First-principles data

Ti-for-Cu substitution at the (101)[010] symmetric tilt grain boundary in the θ phase CuAl₂, area per solute atom of 0.92 nm²; PBEsol (remark: not checked against measurements; a lower structure of the clean boundary exists); Rice-Wang change in the work of separation per solute atom (negative if embrittling) (solute at its most stable site on either fracture surface): -0.31 eV
W segregant at the Ti-terminated Ru(0001)/TiN(111) coincidence interface, 1.01 nm² of interface per solute atom, surface cell ratio 16:13, relative rotation 13.9°, residual TiN strain 0.3% / 0.3%; PBEsol (remark: the same calculation in r2SCAN missed its lab check; an idealized interface, with no sites tried inside the TiN; the conductor would break within itself first); Rice-Wang change in the work of separation per solute atom (negative if embrittling) (solute on the TiN fracture surface): 3.31 eV
Ru solute at the Σ5(210)[001] STGB in fcc Cu, area per solute atom of 0.86 nm²; r2SCAN (remark: only its sign was checked against measurements); Rice-Wang change in the work of separation per solute atom (negative if embrittling) (solute left where the cleavage finds it): 0.87 eV; change in the work of separation per area (solute left where the cleavage finds it): 0.16 J/m²
Al at the Σ11 (113)[1-10] symmetric tilt grain boundary in fcc Ir, one solute atom per 0.86 nm²; RPBE (remark: only its sign in r2SCAN was checked against measurements); Rice-Wang change in the work of separation per solute atom (negative if embrittling) (solute at its most stable site on either fracture surface): -0.32 eV
S_Ru substitutional defect at the coincidence-site interface of RuAl(110) and TiN(111) with Ti termination of TiN, 1.64 nm² of interface per solute atom, surface cell ratio 13:21, relative rotation 11.3°, residual TiN strain 1.7% / -1.2%; RPBE (remark: the same calculation in r2SCAN missed its lab check; an idealized interface, with no sites tried inside the TiN; the conductor would break within itself first); Rice-Wang change in the work of separation per solute atom (negative if embrittling) (solute on the TiN fracture surface): -3.17 eV
Mn_Si at the Σ11 (113)[11̄0] symmetric tilt grain boundary in CaF2-type CoSi₂, area per solute atom of 0.94 nm²; RPBE (remark: not checked against measurements; the fracture surfaces are metastable); Rice-Wang change in the work of separation per solute atom (negative if embrittling) (solute left where the cleavage finds it): 0.35 eV
As substituting for Si at the coincidence interface of tetragonal WSi2(110) with Ti-terminated TiN(111), one solute atom per 0.71 nm², matched at 4:9 surface cells, rotated by 0.2°, TiN strained by 1.2% and 0.4%; PBEsol (remark: the same calculation in r2SCAN missed its lab check; an idealized interface, with no sites tried inside the TiN; the conductor would break within itself first); Rice-Wang change in the work of separation per solute atom (negative if embrittling) (solute on the WSi2 fracture surface): -0.34 eV
Ag-doped Cu(111)/bcc Ta(110) coincidence interface, area per solute 0.78 nm², surface cell ratio 14:10, relative rotation 10.2°, residual Ta strain 3.1% / -2.7%; PBEsol (remark: the same calculation in r2SCAN missed its lab check; an idealized interface, with no sites tried inside the Ta; the conductor would break within itself first); Rice-Wang change in the work of separation per solute atom (negative if embrittling) (solute on the Ta fracture surface): -0.59 eV
Ag at the (112̄1)[11̄00] symmetric tilt grain boundary of hcp Ru, area per solute atom of 0.84 nm²; r2SCAN (remark: only its sign was checked against measurements; the host has moments that may be an artifact); Rice-Wang change in the work of separation per solute atom (negative if embrittling) (solute at its most stable site on either fracture surface): -2.00 eV; change in the work of separation per area (solute at its most stable site on either fracture surface): -0.38 J/m²
Si at the Σ11 (113)[1-10] symmetric tilt grain boundary in fcc Rh, one solute atom per 0.84 nm²; PBEsol (remark: only its sign in r2SCAN was checked against measurements); Rice-Wang change in the work of separation per solute atom (negative if embrittling) (solute left where the cleavage finds it): -0.56 eV
S substituting for W at the (112)[1-10] symmetric tilt grain boundary in C11b WSi2, one solute atom per 0.82 nm²; r2SCAN (remark: not checked against measurements); Rice-Wang change in the work of separation per solute atom (negative if embrittling) (solute at its most stable site on either fracture surface): -3.15 eV; change in the work of separation per area (solute at its most stable site on either fracture surface): -0.62 J/m²; free-surface segregation energy from a substitutional site in bulk WSi2 (negative if bound) (solute at its most stable site on either fracture surface): -5.25 eV
Zr_Ni at the Σ5 (210)[001] STGB of CsCl-type NiAl, area per solute atom of 0.73 nm²; PBEsol (remark: not checked against measurements; a lower, rearranged form isn't counted); Rice-Wang change in the work of separation per solute atom (negative if embrittling) (solute at its most stable site on either fracture surface): -1.62 eV
Ni at the Σ5 (210)[001] symmetric tilt grain boundary in fcc Ag, one solute atom per 0.75 nm²; r2SCAN (remark: only its sign was checked against measurements); Rice-Wang change in the work of separation per solute atom (negative if embrittling) (solute at its most stable site on either fracture surface): 0.20 eV; change in the work of separation per area (solute at its most stable site on either fracture surface): 0.04 J/m²
Bi-doped Σ7 (321)[1̄11] symmetric tilt grain boundary in fcc Al, area per solute atom of 1.19 nm²; PBEsol (remark: only its sign in r2SCAN was checked against measurements); Rice-Wang change in the work of separation per solute atom (negative if embrittling) (solute at its most stable site on either fracture surface): -0.94 eV
Mg solute at the CSL-matched Mo(110)‖Ru(0001) interface, area per solute 1.05 nm², surface cell ratio 15:16, relative rotation 24.7°, residual Ru strain 3% / 0.9%; PBEsol (remark: the same calculation in r2SCAN missed its lab check; an idealized interface, with no sites tried inside the Ru); Rice-Wang change in the work of separation per solute atom (negative if embrittling) (solute on the Ru fracture surface): -1.32 eV
Si-site Mg at the (011) twin boundary in the C54 phase of TiSi₂, boundary solute density of one atom per 1.13 nm², a, b and c assigned from shortest to longest axis; PBEsol (remark: not checked against measurements; the fracture surfaces are metastable); Rice-Wang change in the work of separation per solute atom (negative if embrittling) (solute at its most stable site on either fracture surface): -1.58 eV
nitrogen segregated at the W(001)∥TiN(001) coincidence interface, 0.80 nm² of interface per solute atom, surface cell ratio 8:9, relative rotation 45°, residual TiN strain -0.2% / -0.2%; r2SCAN (remark: this method missed its lab check; an idealized interface, with no sites tried inside the TiN); Rice-Wang change in the work of separation per solute atom (negative if embrittling) (solute on the TiN fracture surface): 3.05 eV; change in the work of separation per area (solute on the TiN fracture surface): 0.61 J/m²
Si at the Cu(111)/bilayer graphene coincidence interface, area per solute 0.66 nm², commensurate at 12:13 surface cells, twist angle of 16.1°, in-plane strains of -1.5% and -1.5% in the graphene; r2SCAN+rVV10 (remark: the same calculation in r2SCAN missed its lab check; an idealized interface, with no sites tried inside the graphene); Rice-Wang change in the work of separation per solute atom (negative if embrittling) (solute on the Cu fracture surface): -0.07 eV; change in the work of separation per area (solute on the Cu fracture surface): -0.02 J/m²
F at the Cu(111)/TaN(0001) coincidence interface with Ta-terminated WC-type TaN, 0.66 nm² of interface per solute atom, surface cell ratio 4:3, relative rotation 30°, residual TaN strain -0.6% / -0.6%; PBEsol (remark: the same calculation in r2SCAN missed its lab check; an idealized interface, with no sites tried inside the TaN; the two sides sheared, so it depends on the coverage; the conductor would break within itself first); Rice-Wang change in the work of separation per solute atom (negative if embrittling) (solute on the Cu fracture surface): -1.70 eV
S substituting for Sc at the coincidence interface of Al3Sc(111) with Ti-terminated TiN(111), one solute atom per 0.87 nm², matched at 1:4 surface cells, rotated by 0°, TiN strained by -3.4% and -3.4%; r2SCAN (remark: this method missed its lab check; an idealized interface, with no sites tried inside the TiN; the conductor would break within itself first); Rice-Wang change in the work of separation per solute atom (negative if embrittling) (solute on the TiN fracture surface): -1.50 eV; change in the work of separation per area (solute on the TiN fracture surface): -0.28 J/m²
Ti on the Si site at the (112)[11̄0] symmetric tilt grain boundary in C11b MoSi₂, area per solute atom of 0.82 nm²; PBEsol (remark: not checked against measurements); Rice-Wang change in the work of separation per solute atom (negative if embrittling) (solute at its most stable site on either fracture surface): 0.24 eV
interstitial B at the Σ5 (310)[001] symmetric tilt grain boundary in CsCl-type RuAl, one solute atom per 0.84 nm²; RPBE (remark: not checked against measurements); Rice-Wang change in the work of separation per solute atom (negative if embrittling) (solute at its most stable site on either fracture surface): 0.08 eV
N incorporated interstitially at the interface of a commensurate heterostructure of tetragonal MoSi₂(110) and Ta-terminated WC-type TaN(0001), 0.71 nm² of interface per solute atom, surface cell ratio 4:9, relative rotation 0.1°, residual TaN strain 2.8% / 2.5%; RPBE (remark: the same calculation in r2SCAN missed its lab check; an idealized interface, with no sites tried inside the TaN; the conductor would break within itself first); Rice-Wang change in the work of separation per solute atom (negative if embrittling) (solute on the TaN fracture surface): -1.73 eV
B substituting for Si at the metastable form of the coincidence interface of C54 TiSi2(001) with N-terminated wurtzite AlN(000-1), one solute per 0.79 nm² of interface, 4:9 surface-cell match, rotation angle 0.1°, AlN under 2.5% and 1.9% in-plane strain, a shortest, c longest; PBEsol (remark: the same calculation in r2SCAN missed its lab check; an idealized interface, with no sites tried inside the AlN; the clean interface may be only metastable; the conductor would break within itself first; includes a transfer of charge that parted faces wouldn't have); Rice-Wang change in the work of separation per solute atom (negative if embrittling) (solute on the AlN fracture surface): -3.41 eV
W at the Mo(110)/TaN(0001) coincidence interface with Ta-terminated WC-type TaN, 1.05 nm² of interface per solute atom, surface cell ratio 15:14, relative rotation 0.4°, residual TaN strain 1.4% / -0.7%; RPBE (remark: the same calculation in r2SCAN missed its lab check; an idealized interface, with no sites tried inside the TaN); Rice-Wang change in the work of separation per solute atom (negative if embrittling) (solute on the TaN fracture surface): 1.54 eV
N at the coincidence interface of Ir(111) with Si-terminated 3C-SiC(111), one solute atom per 0.77 nm², matched at 4:3 surface cells, rotated by 30°, SiC strained by 1.9% and 1.9%; PBEsol (remark: the same calculation in r2SCAN missed its lab check; an idealized interface, with no sites tried inside the SiC; the conductor would break within itself first; includes a transfer of charge that parted faces wouldn't have); Rice-Wang change in the work of separation per solute atom (negative if embrittling) (solute on the SiC fracture surface): -2.57 eV
B at the coincidence-site interface formed by Ru(0001) and low (α) quartz SiO₂(0001) with O termination, 0.82 nm² of interface per solute atom, surface cell ratio 13:4, relative rotation 13.9°, residual SiO₂ strain -0.9% / -0.9%; RPBE (remark: the same calculation in r2SCAN missed its lab check; an idealized interface, with no sites tried inside the SiO2; the fracture surfaces are metastable; the bare oxygen-rich face may have a lower form); Rice-Wang change in the work of separation per solute atom (negative if embrittling) (solute on the Ru fracture surface): 1.61 eV
Ti at a Σ3(110) twist GB in bcc Mo, area per solute atom of 0.84 nm²; r2SCAN (remark: only its sign was checked against measurements); Rice-Wang change in the work of separation per solute atom (negative if embrittling) (solute at its most stable site on either fracture surface): -0.20 eV; change in the work of separation per area (solute at its most stable site on either fracture surface): -0.04 J/m²
P substituting for Ru at the metastable form of the coincidence interface of RuAl(110) with O-terminated α-quartz SiO2(0001), 1.26 nm² of interface per solute atom, surface cell ratio 10:6, relative rotation 0°, residual SiO₂ strain 1.1% / -1%; RPBE (remark: the same calculation in r2SCAN missed its lab check; an idealized interface, with no sites tried inside the SiO2; the partner has distorted; the clean interface may be only metastable; the host has moments that may be an artifact; the interface was relaxed in a higher electronic state; the conductor would break within itself first; the fracture surfaces are metastable; the bare oxygen-rich face may have a lower form); Rice-Wang change in the work of separation per solute atom (negative if embrittling) (solute on the RuAl fracture surface): 0.02 eV
H solute at the CSL-matched Rh(111)‖Ti(0001) interface, area per solute 1.00 nm², surface cell ratio 16:13, relative rotation 13.9°, residual Ti strain 1.6% / 1.6%; r2SCAN (remark: this method missed its lab check; an idealized interface, with no sites tried inside the Ti; the conductor would break within itself first); Rice-Wang change in the work of separation per solute atom (negative if embrittling) (solute on the Rh fracture surface): 0.16 eV; change in the work of separation per area (solute on the Rh fracture surface): 0.03 J/m²
Cl at the Cu(111)/C-terminated 3C-SiC(1̄1̄1̄) coincidence interface, 0.72 nm² of interface per solute atom, surface cell ratio 13:9, relative rotation 13.9°, residual SiC strain -1.4% / -1.4%; RPBE (remark: the same calculation in r2SCAN missed its lab check; an idealized interface, with no sites tried inside the SiC); Rice-Wang change in the work of separation per solute atom (negative if embrittling) (solute on the Cu fracture surface): -2.71 eV
B-segregated Mo(110)/wz-AlN(0001̄) coincidence interface, N-terminated, 0.84 nm² of interface per solute atom, surface cell ratio 6:5, relative rotation 19.5°, residual AlN strain 1.4% / -0.6%; RPBE (remark: the same calculation in r2SCAN missed its lab check; an idealized interface, with no sites tried inside the AlN); Rice-Wang change in the work of separation per solute atom (negative if embrittling) (solute on the Mo fracture surface): 0.20 eV